Simulation summary

We ran r²SCAN with independent particles and HSE06's gap, at 589 nm on tetragonal sodium lanthanum double tungstate (NaLaW2O8) (space group I-4) (gap: HSE06, wavelength: 589, thickness: 500) and found that its refractive index n at 589 nm (below the direct band gap) is 2.01 and its birefringence at 589 nm (if below the direct band gap) is 0.038.